Compound & Symmetry & Theory & Result \\
\hline
rhombohedral CoCu$_{3}$K$_{2}$O$_{6}$ & No. 166 & r2SCAN & formation energy per atom -1.13 eV atom⁻¹ \\
cubic MnKH$_{3}$ & No. 221 & r2SCAN & highest magnetic moment on any atom 3.75 Bohr magnetons; magnetization 0.00 T; magnetic energy difference ΔE = E$_{other}$ − E$_{FM}$ (lowest-energy other order) -130 meV per magnetic atom \\